{"compound": "CH3OH* → CH3O* + H* on Mo(110) already carrying 6.2 × 10¹⁴ I adatoms/cm²", "system": "slab cell with a surface area of 1.12 nm²", "method": "rev-vdW-DF2", "remark": "this method missed its lab check on clean surfaces' barriers", "activation barrier relative to the adsorbed reactant [eV]": 0.37, "activation barrier for the back reaction starting from separately adsorbed products [eV]": 1.75, "transition-state destabilization relative to the clean surface, both energies referenced to the gas (positive = less stable) [eV]": 0.45}
{"compound": "*CF3C(O)O → *CF3CO + *O over Ir(100)", "method": "r2SCAN+rVV10//rev-vdW-DF2", "remark": "the same calculation in rev-vdW-DF2 missed its lab check", "activation barrier relative to the adsorbed reactant [eV]": 0.50}